Task: estimate the GGA-PBE result for trigonal magnesium germanium nitride (P3m1) (uniaxial ε_[0001] = +1.6%, ε_⊥ = 0).
Answer: mean distance to the nearest neighbour 1.905 Å

Task: estimate the GGA-PBEsol result for monoclinic Ni3Pd2CoFe2 (C2/m) (biaxial ε_∥ = +1.6%, (010) plane).
Answer: longest distance from Pd to its first shell of neighbours 2.589 Å

Q: What does GW (G0W0 from PBE) give for alpha-quartz silica?
A: The calculated band gap is 8.70 eV.
As measured, SiO2 (P3221) has a band gap of 9.0 eV (quartz, approximate).

Task: estimate the PBE+D3(BJ) result for In5GaSe5S (P3m1) (+1.5% uniaxial strain along [1-100]).
Answer: lattice constant a 4.015 Å, lattice constant c 24.46 Å, density 5.259 g/cm³, mean distance to the nearest neighbour 2.615 Å, shortest distance from Se to its first shell of neighbours 2.542 Å and longest distance from Se to its first shell of neighbours 2.657 Å

Task: estimate the MACE-MPA-0 (machine-learned potential) result for tetragonal CdLi2SiSe4 (I-4) (remark: without LO-TO splitting).
Answer: top optical phonon 370 cm⁻¹

Task: estimate the HSE result for hexagonal AlLuSc2O6 (P-6m2).
Answer: calculated band gap 5.27 eV

Q: What does GGA-PBEsol give for rutile hafnium oxide (biaxial ε_∥ = -0.8%, (001) plane)?
A: The lowest optical phonon at the zone centre (negative if imaginary) is 95.60 cm⁻¹, the mean electronic relative permittivity is 4.736, the long-wavelength refractive index (mean over directions) is 2.176 and the birefringence (extraordinary less ordinary index) is 0.135.
As measured, unstrained HfO2 (phase not stated) has an electronic permittivity of 4 (from refractive index squared) and a refractive index of 1.95 (infrared).

Q: What does GGA-PBE give for Ga3PBiSb (Imm2)?
A: The volume is 27.8 Å³ per atom.